First-principles data

tetragonal Ca2Pd3Sb4 (I4/mmm) / DFT-r2SCAN / plasma frequency: 3.78 eV / RMS Fermi velocity: 5.32 ×10⁵ m/s / ρ·λ: 20.2 ×10⁻¹⁶ Ω m² / lowest plasma frequency ωp: 1.67 eV / max. plasma freq.: 4.47 eV / figure of merit ρλ along the optimal transport axis: 14.7 ×10⁻¹⁶ Ω m²